First-principles data

An O atom (bonded to 4 In; 3.53 Å from the defect) at interstitial H (charge +1; as a hydroxyl; nearest metals Zn at 2.5 Å, In at 2.7 Å, Ga at 3.2 Å, Ga at 3.4 Å and Zn at 3.5 Å) in low-density amorphous InGaZnO4 (5.24 g/cm³) was studied in r2SCAN meta-GGA (remark: such values missed their lab check; a learned potential made the glass), where its oxygen-17 quadrupolar coupling C_Q equals 2.12 MHz and its electric-field-gradient (EFG) asymmetry η equals 0.76.